{"formula": "LaMg2Al3", "sg": "P6/mmm", "case": "Cu substituting for Mg, 1 in 12", "xc": "PET-OMat-S (machine-learned potential)", "energy of substitution [eV]": -0.51}
{"formula": "Lu₃GaO₆", "sg": "R3̄, No. 148", "case": "Pb_Ga center (site 2 of 2), 1 of 4 replaced", "xc": "DFT-r2SCAN", "energy of substitution [eV]": 4.76}
{"formula": "Y₂CH₂", "sg": "P3̄m1, No. 164", "case": "N_C center, 1 of 6 replaced", "xc": "vdW-DF-C09", "remark": "doubtful: it includes the strain energy of another functional's geometry", "energy of substitution [eV]": -3.73}
{"formula": "ordered Cd₀.₂₅Mg₀.₇₅O", "sg": "P4̄m2, No. 115", "case": "Al_Mg center (site 2 of 2), 1 of 12 replaced", "xc": "MACE-MPA-0 (machine-learned potential)", "energy of substitution [eV]": -1.03}
{"formula": "CuInSe2", "sg": "P-4m2", "case": "Zn substituting for In, 1 in 8", "xc": "DFT-PBE", "remark": "doubtful", "energy of substitution [eV]": -0.03}
{"formula": "NbSi3C4", "sg": "P3m1", "case": "B substituting for C (site 2 of 4), 1 in 16", "xc": "LAK", "remark": "doubtful: it includes the strain energy of another functional's geometry", "energy of substitution [eV]": 0.87}
{"formula": "Y₃InN₄", "sg": "R3̄m, No. 166", "case": "Sn_Y center (site 1 of 2), 1 of 12 replaced", "xc": "DFT-PBEsol", "energy of substitution [eV]": 4.54}
{"formula": "MgCdZnS₃", "sg": "P3m1, No. 156", "case": "Se_S center (next to 3 Cd and 3 Zn), 1 of 12 replaced", "xc": "PBE+D3", "remark": "doubtful: it includes the strain energy of another functional's geometry", "energy of substitution [eV]": 0.34}
{"formula": "IrCuAl₄", "sg": "R3̄m, No. 166", "case": "Pt_Ir center, 1 of 4 replaced", "xc": "DFT-PBEsol", "remark": "doubtful: it includes the strain energy of another functional's geometry", "energy of substitution [eV]": -0.56}
{"formula": "TiRuGe", "sg": "P4/nmm, No. 129", "case": "Zn_Ge center, 1 of 8 replaced", "xc": "rev-vdW-DF2", "remark": "doubtful: it includes the strain energy of another functional's geometry", "energy of substitution [eV]": 1.13}
{"formula": "ordered W₀.₅Mo₀.₅SSe", "sg": "P6̄m2, No. 187", "case": "Nb_W center, 1 of 4 replaced", "xc": "r2SCAN+rVV10", "remark": "doubtful: it includes the strain energy of another functional's geometry", "energy of substitution [eV]": -1.20}
{"formula": "molybdenum mononitride", "sg": "P6₃/mmc, No. 194", "case": "W_Mo center (site 1 of 2), 1 of 16 replaced", "xc": "r2SCAN+SOC", "remark": "doubtful: it includes the strain energy of another functional's geometry", "energy of substitution [eV]": 0.23}
{"formula": "Hf₃AlN", "sg": "Cmcm, No. 63", "case": "C_N center, 1 of 6 replaced", "xc": "DFT-PBE", "remark": "doubtful: it includes the strain energy of another functional's geometry", "energy of substitution [eV]": 1.69}
{"formula": "tantalum pentoxide", "sg": "Cmmm, No. 65", "case": "N_O center (site 3 of 3), 1 of 20 replaced", "xc": "MACE-MPA-0 (machine-learned potential)", "energy of substitution [eV]": 4.54}
{"formula": "In₂GaN₃", "sg": "P3m1, No. 156", "case": "Sn_Ga center (site 1 of 2), 1 of 6 replaced", "xc": "revTPSS", "remark": "doubtful: it includes the strain energy of another functional's geometry", "energy of substitution [eV]": 1.01}
{"formula": "ordered SnS₁.₅Te₀.₅", "sg": "P3m1, No. 156", "case": "As_S center (site 2 of 3), 1 of 12 replaced", "xc": "PBEsol+D3", "remark": "doubtful: it includes the strain energy of another functional's geometry", "energy of substitution [eV]": 1.35}
{"formula": "ScInGa₂O₆", "sg": "R3, No. 146", "case": "Sn_In center, 1 of 4 replaced", "xc": "RPBE", "remark": "doubtful: it includes the strain energy of another functional's geometry", "energy of substitution [eV]": 1.19}
{"formula": "Ca₆Pb₂NSe", "sg": "Fm3̄m, No. 225", "case": "Cl_Se center, 1 of 4 replaced", "xc": "SevenNet-0 (machine-learned potential)", "energy of substitution [eV]": -0.96}
{"formula": "Mg4TeO7", "sg": "F-43m", "case": "Al substituting for Mg, 1 in 8", "xc": "PET-OMat-S (machine-learned potential)", "energy of substitution [eV]": -1.41}
{"formula": "CuCrGe₂O₆", "sg": "R3, No. 146", "case": "Ti_Cr center, 1 of 4 replaced", "xc": "DFT-PBE", "energy of substitution [eV]": -2.41}
{"formula": "GaAlO3", "sg": "R3c", "case": "In substituting for Ga, 1 in 8", "xc": "DFT-PBE", "energy of substitution [eV]": 1.26}
{"formula": "Au₂In₂SnSb", "sg": "Pmm2, No. 25", "case": "Zn_In center (site 1 of 4), 1 of 8 replaced", "xc": "SevenNet-0 (machine-learned potential)", "energy of substitution [eV]": 0.08}
{"formula": "SrMgSe₂", "sg": "R3̄m, No. 166", "case": "Ag_Sr center, -1.5% equibiaxial strain in (0001) ∥ cubic {111}, replacing 1 in every 7", "xc": "DFT-PBEsol", "energy of substitution [eV]": 4.52}
{"formula": "HfZr₂S₅Se", "sg": "P3m1, No. 156", "case": "Bi_Se center, 1 of 4 replaced", "xc": "MACE-MPA-0+D3(BJ) (machine-learned potential)", "energy of substitution [eV]": 1.74}
{"formula": "wurtzite cadmium selenide", "sg": "P6₃mc, No. 186", "case": "As_Se center, 1 of 18 replaced", "xc": "PET-OMat-S (machine-learned potential)", "energy of substitution [eV]": 1.61}
{"formula": "SiGe", "sg": "Amm2", "case": "B substituting for Si (next to 4 Ge), under -1.2% of biaxial strain in the (100) plane ({110} on the underlying cubic axes), 1 in 16", "xc": "rev-vdW-DF2", "remark": "doubtful: it includes the strain energy of another functional's geometry", "energy of substitution [eV]": 0.74}
{"formula": "AlB2-type TaB2", "sg": "P6/mmm", "case": "Pb substituting for Ta, 1 in 8", "xc": "WC", "remark": "doubtful: it includes the strain energy of another functional's geometry", "energy of substitution [eV]": 8.17}
{"formula": "selenium", "sg": "P3₁21, No. 152", "case": "Bi_Se center, 1 of 27 replaced", "xc": "PBE+D3(BJ)", "energy of substitution [eV]": -0.05}
{"formula": "LaOH", "sg": "P4/nmm, No. 129", "case": "As_O center, 1 of 8 replaced", "xc": "SevenNet-l3i5 (machine-learned potential)", "energy of substitution [eV]": 5.86}
{"formula": "HfZrTi2Si8", "sg": "Cm", "case": "W substituting for Ti, 1 in 4", "xc": "DFT-PBE", "energy of substitution [eV]": 2.06}
{"formula": "costibite (cobalt antimony sulfide)", "case": "Ga_Co center, 1 of 8 replaced", "xc": "DFT-PBEsol", "energy of substitution [eV]": 1.45}
{"formula": "Hf₂Au", "sg": "I4/mmm, No. 139", "case": "Ti_Hf center, -0.75% (001) epitaxial strain, dopant fraction 1/18", "xc": "DFT-PBE", "remark": "doubtful: it includes the strain energy of another functional's geometry", "energy of substitution [eV]": 0.21}